DFT results

r²SCAN run on CuAu-type In0.5Ga0.5As, lithium interstitial defect, chemically ordered alloy, most stable configuration on the diffusion path (remark: a rival form or path lies close; not checked against measurements) finished: relaxation volume (charge +1, Fermi level at the valence band top) = 10.4 Å³, relaxation volume (charge +1, Fermi level at the conduction band bottom) = 25.8 Å³
r²SCAN run on CdTe (cadmium telluride) in F-43m, perfect dislocation of 60° character, b = 1/2⟨110⟩, ξ ∥ ⟨110⟩, (111) glide plane, most favourable core geometry identified, periodic array of dipoles with cores spaced 22 Å (remark: the same calculation in HSE06 missed its lab check) finished: highest filled level above the bulk valence band (over both cores, with a bulk gap of 1.17 eV) = 0.59 eV, lowest empty level above the bulk valence band (over both cores, with a bulk gap of 1.17 eV) = 1.10 eV
r2SCAN+rVV10 run on tetragonal (P42/nmc) ZrO2 with Sc on 6.25% of the cation sites and V on 6.25% of the cation sites, stress-free, one quasi-random Zr28Sc2V2O64 cell (remark: not checked against measurements; the cell is held, and may deform if free) finished: mean optical permittivity = 5.16
GGA-PBEsol run on Cu at the (11-22)[1-100] symmetric tilt boundary in hexagonal close-packed Ru, number of solute atoms per unit GB area = 1.06 nm⁻² (remark: the same calculation in r2SCAN missed its lab check) finished: segregation energy from its most stable site in bulk Ru (negative if bound) (most stable site) = -0.27 eV
HSE06 on r2SCAN+rVV10 geometries run on tetragonal (P42/nmc) ZrO2 with Sc on 6.25% of the cation sites and compensating vacancies on 1.56% of the O sites, clamped to the polar phase's (111) plane at +1% biaxial strain, in its own lowest orientation, one quasi-random Zr30Sc2O63 cell (remark: not checked against measurements) finished: calculated band gap (counting any defect levels) = 5.57 eV
ωB97M-V//r2SCAN+rVV10 run on a-TiO2 (4.1 OH/nm²), reaction Hf(NO3)4 → Hf(NO3)3* + NO3*, 1.46 nm² supercell (remark: r2SCAN+rVV10 missed its lab check on barriers; a lower path may exist; one patch of a glass that a learned potential made) finished: activation barrier (from the adsorbed state) = 0.82 eV, transition-state energy (relative to the separated reactants) = -1.03 eV
r²SCAN run on amorphous InGaZnO4 with a low mass density of 4.75 g cm⁻³, O atom (bonded to 1 In and 2 Ga at 1.84 to 2.24 Å), pristine structure from quench run 3 (remark: such values missed their lab check; a learned potential made the glass) finished: quadrupole coupling C_Q of ¹⁷O = 5.38 MHz, field-gradient asymmetry η = 0.46
r2SCAN + dilute-defect thermodynamics run on Ru2Si in Pnma, 0.2 at.% excess Ru (remark: this method missed its lab check on diffusion in compounds; a lower path may exist) finished: effective activation energy at 300 °C of diffusion by the Ru antisite-vacancy pair, formation plus migration (along b) = 5.06 eV, effective activation energy at 300 °C of diffusion by the Si antisite-vacancy pair, formation plus migration (along b) = 4.95 eV, effective activation energy at 300 °C of diffusion by the divacancy, formation plus migration (along b) = 5.16 eV, effective activation energy at 300 °C of diffusion by the Si interstitial, formation plus migration (along b) = 4.48 eV
r2SCAN+rVV10 run on a-HfO2 (6.7 OH/nm²), F atom (bonded to Hf of the surface) of reacted ClF3 (split into ClF (with no bond to the surface) and 2 × F (on Hf)), at a coverage of 0.84/nm² (remark: one small patch, and a learned potential made the glass; other products may be lower) finished: bond length F-Hf (to the surface) = 2.05 Å, height above the adsorbate-free surface's top heavy atom = -1.5 Å
r2SCAN+rVV10 run on clean GaN(10-10), reaction Ga(CH3)3(g) → Ga(CH3)2* + CH3* (dissociative adsorption; Ga(CH3)2 goes to the N atom and CH3 to the Ga atom) at two top atoms that surface each other across a trough (bare Ga and bare N), 1.32 nm² cell (remark: this method missed its lab check on barriers) finished: activation barrier (from the adsorbed state) = 0.02 eV, transition-state energy (relative to the separated reactants) = -1.65 eV, reverse barrier = 0.36 eV
r2SCAN ΔSCF run on monoclinic ZrO2(010) between TiN(001) electrodes, O atom (bonded to 2 Zr at 1.96 to 2.24 Å and 1 Ti at 1.98 Å; 2.0 Å into the monoclinic ZrO2(010) from the electrode's outer plane) in a stack (remark: atoms' shifts narrowly missed their lab check; one small model of the interface; the stack has a lower, rebuilt form; the stack's own moments are left out; the oxide's binding energies are probably too high) finished: core-level O 1s binding energy (from the Fermi level, calibrated to one measured line) = 530.46 eV
r²SCAN run on Al3Sc (scandium trialuminide) in Pm-3m, one Cl atom captured by the Al monovacancy, Cl with 8 Al and 4 Sc neighbors, incl. Al vacancy formation, μ_Cl from HCl with H2 as product, μ_Al from pure Al (remark: not checked against measurements) finished: solution energy (without zero-point energy) = 2.44 eV, solution energy (with zero-point energy) = 2.40 eV
r²SCAN run on zincblende Si0.5Ge0.5, boron dopant on a silicon site neighboring a silicon-site vacancy, an ordered alloy, charge -1, Cs symmetry, local vibrational mode: the 3rd highest of 3, mainly a stretch of Ge-B (remark: a nearby empty level may soften the modes too much; another spin is lower in r2SCAN) finished: harmonic wavenumber = 483 cm-1, harmonic wavenumber (64-site cell, one k-point) = 500 cm-1, harmonic wavenumber (¹⁰B in place of ¹¹B at the defect's B) = 504 cm-1
scalar-relativistic r2SCAN run on pair of neutral Li and Ga atoms in vacuum, most stable electronic state found, plus sign indicates excess positive charge on the Ga side finished: dipole moment (2.2 Å apart) = -3.94 D
PBEsol ΔSCF on HSE06 geometries run on SiO2 on Si(001) (model 3), Si atom (bonded to 3 Si at 2.35 to 2.39 Å; 3.7 Å from the defect's centre; 8.9 Å into the Si from the interface) at a Si vacancy (charge -2; 8.8 Å into the Si from the interface) in a stack (remark: atoms' shifts narrowly missed their lab check; one small model of the interface; the carrier is trapped on other atoms nearby; the frozen core made Si's shifts 12% too large in test molecules) finished: final-state (screening) part of the Si 2p shift (relative to the mean line inside the Si without the defect) = -0.22 eV
a collision-limit estimate on r2SCAN-D4//PBE0-D3(BJ) run on gas-phase reaction MgEtCl → MgCl + Et (remark: not checked against measurements) finished: log10 of an upper bound on the high-pressure rate constant in s⁻¹ (200 °C) = -4.5, log10 of an upper bound on the high-pressure rate constant in s⁻¹ (300 °C) = -0.5, log10 of an upper bound on the high-pressure rate constant in s⁻¹ (400 °C) = 2.2
HSE06 ΔSCF on r2SCAN+rVV10 geometries run on a-SiO2 (4.1 OH/nm²), O atom (in CH3O3S; bonded to S; one of 2 alike) of the adsorbed product of the step OH* + MeSO3H → O3SMe* + H2O, at a coverage of 0.69/nm² (remark: its lab check passed, but had no case like this; one small patch, and a learned potential made the glass; the surface is metastable, as it has a lower form; the product may have lower forms) finished: core-level O 1s binding energy (from the vacuum level of the adsorbate-free surface, calibrated to one measured line) = 538.22 eV, core-level O 1s binding-energy shift (relative to the substrate's own line) = 0.05 eV
RPBE ΔSCF on r2SCAN+rVV10 geometries run on Mo(110) with one threefold-site O atom per two top-layer Mo atoms (2×1 periodicity), C atom (bonded to 3 H and C; 2.5 Å above the adsorbate-free surface's top heavy atom; one of 2 alike) of intact adsorbed AlEt3, at a coverage of 0.89/nm² (remark: not checked against measurements; at best metastable, as a reacted form is lower) finished: core-level C 1s binding-energy shift (relative to C bonded to 3 H and C in gaseous AlEt3, after adding the adsorbate-free surface's work function) = -1.11 eV
RPBE on rescaled rev-vdW-DF2 geometries run on subsurface H_i below the stepped Ir(211) surface, energetically most favourable site 2.15–4.3 Å into the slab, at 1.4 H atoms per square nanometre (remark: the same calculation in rev-vdW-DF2 missed its lab check on pure metals) finished: absorption energy (H taken from gaseous ½ H2, negative if exothermic) = 1.11 eV, energy relative to H on the surface = 1.74 eV
PBEsol + Boltzmann transport with electron-phonon scattering run on ZrCd in P4/nmm (remark: the same calculation in r2SCAN missed its lab check) finished: phonon-limited resistivity at 295 K (along a) = 23.0 μΩ cm, phonon-limited resistivity at 295 K (along c) = 29.8 μΩ cm, phonon-limited resistivity at 295 K (from the conductivity's mean over directions) = 24.9 μΩ cm, electron mean free path at 295 K, as ρλ over the phonon-limited resistivity = 5.08 nm
r2SCAN+rVV10//rev-vdW-DF2 run on BH2F* on Rh(111) (remark: the same calculation in rev-vdW-DF2 missed its lab check; some starts fell apart, so it may be short-lived; the slab's lower magnetic state isn't used) finished: adsorption energy (negative if bound) = -0.13 eV, formation energy (against BH3(g), HF(g) and H2(g)) = -1.56 eV
r²SCAN run on BaTiO3 (barium titanate) in P4mm, tetragonal perovskite structure, in tension along [100], other stresses relaxed (remark: in r2SCAN the structure is unstable, or nearly so, even before it's strained) finished: shortest Ti-O distance (among the unstrained crystal's neighbours, at the highest stress) = 1.78 Å, longest Ti-O distance (among the unstrained crystal's neighbours, at the highest stress) = 2.48 Å, shortest Ba-O distance (among the unstrained crystal's neighbours, at the highest stress) = 2.71 Å, longest Ba-O distance (among the unstrained crystal's neighbours, at the highest stress) = 3.13 Å
HSE06+rVV10 on r2SCAN+rVV10 geometries run on one In atom on a substrate-free GaSe single layer with an isolated Se vacancy in the uppermost Se plane (remark: the same calculation in r2SCAN+rVV10 missed its lab check) finished: binding energy (at its deepest site, against the free atom, positive if bound) = 2.07 eV, energy relative to the free atom (at the transition state for passing through) = -0.30 eV, energy relative to an adatom on the pristine sheet (at its deepest site) = -1.23 eV, energy relative to an adatom on the pristine sheet (at the transition state for passing through) = 0.54 eV
r2SCAN-D4/SMD//B3LYP-D4 run on the aqueous cleavage of the Sn-O bond of Sn(OH)3-OIn(OH)2(H2O) (a cluster model of an oxide of In, Ga, Zn or Sn, such as IGZO or ITO) by water, 3 further explicit waters, in pure water, hydrolysis (remark: this method missed its lab check; the metal has fewer neighbors than in many solids, so may react far more easily than its film; the metal may hold too few waters; ωB97M-V's barriers on metals are below measured ones; forms with a further bridge, which can be much lower, were left out) finished: Gibbs energy barrier at 25 °C (largest rise from the reactants or any minimum reached first) = 49.2 kJ/mol, log10 of the Eyring rate per bond in s⁻¹ (25 °C, in pure water) = 4.2